* La2MgIrO6(010) slab (space group P21/c): DFT-r2SCAN surface formation energy 1.48 J/m^2
* defect chalcopyrite ZnGa2S4(100) slab (space group I-4): r²SCAN+rVV10 surface formation energy 0.77 J/m^2
* IrB(21-31) slab (space group P-6m2): DFT-r2SCAN surface formation energy 2.05 J/m^2
* PrAgGe(10-12) slab (space group P63mc): DFT-r2SCAN surface formation energy 1.06 J/m^2
* Mg2IrAl(331) slab (space group F-43m): DFT-r2SCAN surface formation energy 1.11 J/m^2
* NdPd2Ge(100) slab (space group Pnma): DFT-r2SCAN surface formation energy 1.28 J/m^2
* ordered Ca4Ta5.5Nb0.5O19(110) slab (space group P2): DFT-r2SCAN surface formation energy 1.01 J/m^2
* ZnMn2S4 (space group Fd-3m), (310) surface: DFT-r2SCAN surface formation energy 0.56 J/m^2
* ScRh4In3(114) slab (space group I4/mmm): DFT (LDA) surface formation energy 1.61 J/m^2
* Mg8Hg7Zn16SnS32(101) slab (space group P-42m): DFT-r2SCAN surface formation energy 0.42 J/m^2
* Ag8Hg3Ge4WO16(10-1) slab (space group P1): DFT-r2SCAN (remark: perhaps lowered by a distortion) surface formation energy 0.17 J/m^2
* Cu2CdSiTe2S2(113) slab (space group Fmm2): DFT-r2SCAN surface formation energy 0.35 J/m^2